crystal	symmetry	functional	result
barium zinc orthosilicate	Cm, No. 8	r2SCAN	electrons per atom (filled shells, O 2p) 5.3; band centre from the valence band top (filled shells, O 2p) -2.31 eV
Ac3Os2O10	C2/m, No. 12	r2SCAN	formation energy -2.6 eV/atom
Ca2GaAl2	C2/m, No. 12	r2SCAN	interband ε2 (3 eV) 13; interband ε2 (5 eV) 4.4
BaLuCuSe3	Cmcm, No. 63	r2SCAN+rVV10 shifted to the HSE06 gap	refractive index at long wavelengths 2.57; electronic permittivity 6.60; refractive index at 589 nm 2.76; birefringence at long wavelengths 0.071; birefringence at 589 nm 0.089; onset of direct absorption at 1 per μm 2.55 eV
CaIrZnGe2	I-4m2, No. 119	r2SCAN	unscreened plasma energy of free electrons 4.31 eV; least unscreened plasma energy over polarisations 3.83 eV; lowest plasmon 15.47 eV; sunlight absorbed by an opaque piece 45 %; daylight through a 10 nm film 35 %; width of hyperbolic range 0.00 eV
Zr2IrZn16	R3m, No. 160	r2SCAN	states at the Fermi level 0.25 per eV per atom
ReGa3	P42/mnm, No. 136	r2SCAN	electrons per atom (filled shells, Re 5d) 6.2; band centre from the Fermi level (filled shells, Re 5d) -2.89 eV; electrons per atom (filled shells, Ga 4s) 1.1; band centre from the Fermi level (filled shells, Ga 4s) -6.30 eV; electrons per atom (filled shells, Ga 4p) 1.9; band centre from the Fermi level (filled shells, Ga 4p) -3.73 eV
ScRhPdCu	Pmmm	r2SCAN	bulk modulus 162 GPa